hydroxylated α-quartz SiO2(0001) surface with a geminal silanol density of 9.7 OH/nm², etch step (*O)2SiF2 + HCl(g) → (*O)SiClF2 + *OH (HCl breaking the Si-O back bond), simulation cell with a 1.44 nm² cross-section parallel to the surface; HSE06-D3(BJ)//r²SCAN+rVV10 (remark: r2SCAN+rVV10 missed its lab check on barriers; a higher saddle may lie on the way; the saddle covers only a later part of the step); activation barrier (from the adsorbed state) 1.67 eV; transition-state energy (relative to the separated reactants) 1.15 eV